- orthorhombic LaTaO4, neutral H at an interstitial site, 24-atom cell: PBEsol maximum change in position of a host atom 0.647 angstrom
- Pt2Si in I4/mmm, neutral H interstitial, 24-atom cell: PBEsol maximum change in position of a host atom 0.061 angstrom